{"compound": "LaOH", "space_group": "P4/nmm, tetragonal", "method": "vdW-DF-cx", "remark": "doubtful: it includes the strain energy of another functional's geometry", "formation energy [eV per atom]": -2.36}
{"compound": "ordered HfS0.5Se1.5", "space_group": "P3m1, trigonal", "system": "iodine-on-sulfur substitution, substitution level 1/4", "method": "PBE+D3(BJ)", "substitution energy [eV]": 0.84}
{"compound": "Li18SbAs5", "space_group": "P-62m", "method": "DFT-PBEsol", "formation energy [eV per atom]": -0.68}
{"compound": "FeOCl-type ZrNBr", "system": "atomically thin sheet, 3-layer stack", "method": "DFT (LDA)", "electron affinity [eV]": 4.88}
{"compound": "In3GaBr3", "space_group": "Pm-3m, cubic", "system": "tin-on-gallium substitution, substitution level 1/4", "method": "AM05", "remark": "doubtful", "density of states within about 0.4 eV of the Fermi level [states/eV per atom]": 0.275}
{"compound": "TiPdGe", "space_group": "P31m, trigonal", "method": "PBE+rVV10L", "density of states within about 0.4 eV of the Fermi level [states/eV per atom]": 0.630}
{"compound": "ZrOSe", "space_group": "P4/nmm", "system": "(100) surface, 7.3 Å film", "method": "HSE06@PBE", "electron affinity [eV]": 3.35}
{"compound": "SnSi2", "space_group": "Cm", "system": "Ga substituting for Sn (site 3 of 4), 1 in 12", "method": "DFT-PBEsol", "substitution energy [eV]": -0.16}
{"compound": "Ru2ZnGe", "space_group": "P4/mmm, tetragonal", "system": "(110) slab, 4.2 Å thick layer", "method": "r2SCAN+rVV10", "density of states within about 0.2 eV of the Fermi level [states/eV per atom]": 1.462}
{"compound": "LiTaO3", "space_group": "Cmcm", "system": "neutral Ta-on-Li antisite, 30-atom cell", "method": "r2SCAN+rVV10", "net spin moment of the cell [μB]": 2, "largest spin moment on one atom [μB]": 0.570}
{"compound": "AgHF2", "space_group": "R-3m, rhombohedral", "system": "(10-10) slab, 6.7 Å thick layer", "method": "SevenNet-l3i5 (machine-learned potential)", "surface energy [J/m²]": 0.24}
{"compound": "PtGe4", "space_group": "P4/nbm", "system": "(001) surface, 9.7 Å film", "method": "rev-vdW-DF2", "density of states within about 0.2 eV of the Fermi level [states/eV per atom]": 0.324}
{"compound": "ordered Sn0.2Si0.8C", "space_group": "P3m1, trigonal", "system": "arsenic-on-carbon substitution (site 1 of 5), substitution level 1/20", "method": "DFT-PBEsol", "lattice constant a [Å]": 3.217, "lattice constant c [Å]": 13.19, "mean distance from the doped site to its 3 nearest neighbours [Å]": 2.264, "change in volume per atom [%]": 3.503}
{"compound": "YAlO3", "space_group": "R-3c, rhombohedral", "system": "(11-20) slab, 10.5 Å thick layer", "method": "SevenNet-l3i5+D3(BJ) (machine-learned potential)", "surface energy [J/m²]": 1.65}
{"compound": "PbSiGe2", "space_group": "P3m1, trigonal", "system": "(11-20) slab, 4.1 Å thick layer", "method": "optB88-vdW", "work function [eV]": 4.35}
{"compound": "ordered Hf0.5Zr0.5Si", "space_group": "Pmn2_1, orthorhombic", "system": "(100) slab, 7.5 Å thick layer", "method": "DFT-PBE", "work function [eV]": 3.54}